Simulation summary

We ran LAK on r2SCAN geometries on an O atom (bonded to 1 In, 1 Ga and 2 Zn; 3.84 Å from the defect) at an O vacancy (charge +2; the missing O was bonded to 2 In, 1 Ga and 1 Zn; nearest metals Zn at 2.2 Å, In at 2.3 Å, In at 2.3 Å, Ga at 2.9 Å and Ga at 3.2 Å) in amorphous mixed oxide of indium, gallium and zinc in the atomic proportions 1:3:2 (remark: such values missed their lab check; a learned potential made the glass) and found that its quadrupole coupling C_Q of ¹⁷O is -2.58 MHz.
When Al(CH2CHCH2)(CH3)2 adsorbed on Al-terminated NiAl(100) is calculated with optB88-vdW//rev-vdW-DF2 (remark: the same calculation in rev-vdW-DF2 missed its lab check on binding energies), the harmonic free energy of adsorption at 10 Pa (200 °C) is -1.28 eV, the harmonic free energy of adsorption at 10 Pa (300 °C) is -0.97 eV and the harmonic free energy of adsorption at 10 Pa (400 °C) is -0.66 eV.
We ran rev-vdW-DF2 on the band of the Ge-H stretch of GeH2 bonded to C and Si (the higher in wavenumber of 2 such; one mode per cell) at the reacting site after the step GeH3CH3(g) → GeH2CH3* + H* (at the two atoms of one dimer (bare Si and bare Si)) on bare Si(001) slab with the (2×1) reconstruction (2.4 nm² surface cell) (remark: the product may have lower forms) and found that its harmonic wavenumber is 2043 cm-1.
When a parallel bilayer of MoS2 sliding from AbA BcB to AbA CaC stacking (under a vertical pressure of 8 GPa, sites lettered from the bottom, anions in capitals) is calculated with optB86b-vdW (remark: not checked against measurements; this method probably binds layers somewhat too strongly), the sliding barrier is 59.75 meV per unit cell and the sliding barrier per area is 6.905 meV/Å².